DFT results

We ran r2SCAN+rVV10//rev-vdW-DF2 on the reaction Ru(PhEt)(chd)* → Ru(cyclo[C(CH2CH2)CHCHCHCHCH])(chd)* + H* on Ru(10-15) (PhEt: ethylbenzene, chd: 1,3-cyclohexadiene) (remark: the same calculation in rev-vdW-DF2 missed its lab check; a bond is so stretched that an adsorbate may be little more than its pieces) and found that its barrier height from the adsorbed reactant to the transition state is 0.50 eV.
When Al(N(CH₃)₂)F₂* → AlF₂* + N(CH₃)₂* on RhAl(110) (mixed Al/Rh termination) is calculated with rev-vdW-DF2 (remark: this method missed its lab check), the barrier height from the adsorbed reactant to the transition state is 0.78 eV and the transition-state energy relative to the gas-phase reactant is -1.63 eV.